Task: estimate the r2SCAN meta-GGA result for wurtzite Al₀.₇₅Sc₀.₂₅N alloyed with Y at 8.33% of the cation sites ((0001) thin film under +2% biaxial strain, one quasirandom Al₃₂Sc₁₂Y₄N₄₈ supercell) (remark: the same calculation in r2SCAN+rVV10 missed its lab check).
Answer: kt^2 24.4 %

Q: What does r2SCAN meta-GGA give for wurtzite AlN alloyed with Sc at 27.1% of the cation sites ((0001) thin film under +1% biaxial strain, one quasirandom Al₃₅Sc₁₃N₄₈ supercell) (remark: the same calculation in r2SCAN+rVV10 missed its lab check)?
A: The kt^2 is 20.1 %.

Q: What does DFT-LDA give for wurtzite GaN alloyed with Sc at 33.3% of the cation sites ((0001) thin film under -1% biaxial strain, one quasirandom Ga₃₂Sc₁₆N₄₈ supercell) (remark: not checked against measurements)?
A: The kt^2 is 6.8 %.

Q: What does DFT-LDA give for wurtzite GaN alloyed with Lu at 16.7% of the cation sites ((0001) thin film under 0% biaxial strain, one quasirandom Ga₄₀Lu₈N₄₈ supercell) (remark: not checked against measurements)?
A: The kt^2 is 5.0 %.

Task: estimate the r2SCAN+rVV10 result for wurtzite GaN alloyed with Gd at 8.33% of the cation sites ((0001) thin film under 0% biaxial strain, one quasirandom Ga₄₄Gd₄N₄₈ supercell) (remark: not checked against measurements).
Answer: kt^2 3.1 %

Q: What does DFT-LDA give for wurtzite Zn₀.₆₇Mg₀.₃₃O with lanthanum substituted on 12.5% of cation sites and a compensating cation-vacancy concentration of 6.25% of cation sites (σ = 0, single SQS configuration, Zn₂₃Mg₁₆La₆O₄₈) (remark: not checked against measurements)?
A: The kt^2 is 11.7 %.

Q: What does HSE06 hybrid DFT give for wurtzite Al₀.₆₇Sc₀.₃₃N alloyed with Y at 12.5% of the cation sites (σ = 0, single SQS configuration, Al₂₆Sc₁₆Y₆N₄₈) (remark: the same calculation in r2SCAN+rVV10 missed its lab check)?
A: The kt^2 is 25.2 %.

Q: What does r2SCAN meta-GGA give for wurtzite ZnO alloyed with Be at 8.33% of the cation sites ((0001) thin film under -3% biaxial strain, one quasirandom Zn₄₄Be₄O₄₈ supercell) (remark: not checked against measurements)?
A: The kt^2 is 3.2 %.

Task: estimate the DFT (PBEsol) result for wurtzite AlN alloyed with Lu at 16.7% of the cation sites ((0001) thin film under +1% biaxial strain, one quasirandom Al₄₀Lu₈N₄₈ supercell) (remark: the same calculation in r2SCAN+rVV10 missed its lab check).
Answer: kt^2 15.9 %

Task: estimate the DFT (PBEsol) result for wurtzite Al₀.₆₇Sc₀.₃₃N alloyed with La at 16.7% of the cation sites ((0001) thin film under -3% biaxial strain, one quasirandom Al₂₄Sc₁₆La₈N₄₈ supercell) (remark: the same calculation in r2SCAN+rVV10 missed its lab check).
Answer: kt^2 8.7 %

Q: What does HSE06 hybrid DFT give for wurtzite Ga₀.₇₅Sc₀.₂₅N alloyed with B at 12.5% of the cation sites (σ = 0, single SQS configuration, Ga₃₀Sc₁₂B₆N₄₈) (remark: not checked against measurements)?
A: The kt^2 is 12.1 %.

Q: What does DFT-LDA give for Be/Zr co-substituted wurtzite GaN with cation-site fractions of 8.33% Be and 8.33% Zr (σ = 0, single SQS configuration, Ga₄₀Be₄Zr₄N₄₈) (remark: not checked against measurements)?
A: The kt^2 is 3.0 %.

Q: What does r2SCAN meta-GGA give for Zn/Nb co-substituted wurtzite GaN with cation-site fractions of 33.3% Zn and 16.7% Nb (σ = 0, single SQS configuration, Ga₂₄Zn₁₆Nb₈N₄₈) (remark: not checked against measurements)?
A: The kt^2 is 4.7 %.

Task: estimate the r2SCAN+rVV10 result for wurtzite ZnO with Ca on 33.3% of the cation sites (stress-free, one quasi-random Zn32Ca16O48 cell) (remark: not checked against measurements).
Answer: kt^2 23.5 %

Task: estimate the DFT (PBEsol) result for Ca/Ti co-substituted wurtzite GaN with cation-site fractions of 16.7% Ca and 16.7% Ti (σ = 0, single SQS configuration, Ga₃₂Ca₈Ti₈N₄₈) (remark: not checked against measurements).
Answer: kt^2 4.3 %

Task: estimate the DFT (PBEsol) result for wurtzite AlN co-doped with Si on 8.33% of cation sites and C on 8.33% of anion sites (σ = 0, single SQS configuration, Al₄₄Si₄C₄N₄₄) (remark: the same calculation in r2SCAN+rVV10 missed its lab check).
Answer: kt^2 7.6 %

Q: What does DFT (PBEsol) give for wurtzite GaN with Sc on 8.33% of the cation sites ((0001) film at -1% biaxial strain, one quasi-random Ga44Sc4N48 cell) (remark: not checked against measurements)?
A: The kt^2 is 1.6 %.

Task: estimate the r2SCAN meta-GGA result for wurtzite ZnO alloyed with Ca at 8.33% of the cation sites ((0001) thin film under +3% biaxial strain, one quasirandom Zn₄₄Ca₄O₄₈ supercell) (remark: not checked against measurements).
Answer: kt^2 21.6 %

Q: What does DFT-LDA give for wurtzite GaN with B on 6.25% of the cation sites (stress-free, one quasi-random Ga45B3N48 cell) (remark: not checked against measurements)?
A: The kt^2 is 1.3 %.

Task: estimate the r2SCAN+rVV10 result for wurtzite Al0.75Sc0.25N with Gd on 2.08% of the cation sites (stress-free, one quasi-random Al35Sc12GdN48 cell) (remark: this method missed its lab check).
Answer: kt^2 15.5 %

Task: estimate the r2SCAN meta-GGA result for wurtzite AlN with Sc on 50% of the cation sites, with the dopants confined to every second basal plane (stress-free, Al24Sc24N48 cell) (remark: the same calculation in r2SCAN+rVV10 missed its lab check; functionals disagree widely).
Answer: kt^2 13.2 %

Q: What does HSE06 hybrid DFT give for Zn/W co-substituted wurtzite GaN with cation-site fractions of 12.5% Zn and 4.17% W (σ = 0, single SQS configuration, Ga₄₀Zn₆W₂N₄₈) (remark: not checked against measurements)?
A: The kt^2 is 1.3 %.

Q: What does DFT-LDA give for wurtzite AlN alloyed with Sc at 8.33% of the cation sites ((0001) thin film under 0% biaxial strain, one quasirandom Al₄₄Sc₄N₄₈ supercell) (remark: the same calculation in r2SCAN+rVV10 missed its lab check)?
A: The kt^2 is 11.1 %.

Task: estimate the r2SCAN+rVV10 result for wurtzite AlN alloyed with B at 16.7% of the cation sites ((0001) thin film under -2% biaxial strain, one quasirandom Al₄₀B₈N₄₈ supercell) (remark: this method missed its lab check; linear only in small strains; functionals disagree widely).
Answer: kt^2 2.0 %